Calculated properties

Q: What does Boltzmann transport with scattering in proportion to the density of states (r²SCAN's bands fitted to HSE06's, with spin-orbit coupling) give for chalcopyrite zinc silicon arsenide (temperature: 600, bands: hse06, doping: 20)?
A: The n-type Seebeck coefficient S (n = 10²⁰ cm⁻³, T = 600 K, scattering rate ∝ DOS) is -119 μV K⁻¹ and the p-type Seebeck coefficient S (10²⁰ cm⁻³, 600 K, DOS-proportional scattering) is 89 μV K⁻¹.